compound & space group & functional & states at the Fermi level per eV per atom of its element (Ag 4d) & states at the Fermi level per eV per atom of its element (Ga 4s) & states at the Fermi level per eV per atom of its element (Ga 4p) \\
\hline
Ga$_6$Ag & P4/mmm & DFT-r2SCAN & 0.069 & 0.097 & 0.26 \\